DFT results

N on O's site next to interstitial Li in monoclinic HfO2 [P21/c] (charge +1, spin 1/2, on the O site with 3 Hf at a mean 2.08 Å, about C1 symmetry, nucleus: Hf with 6 O at 2.03 to 2.25 Å and 1 N at 2.22 Å, 2.22 Å from the atom with the most spin) was studied in DD-PBE0 on HSE06 geometries (remark: this charge is never the stable one; the isotropic part lacks core polarization), where its Hf-177 isotropic HFCC equals -10.7 MHz and its ¹⁷⁷Hf dipolar HFC A_dip (A∥ = A_iso + 2A_dip) equals 0.75 MHz.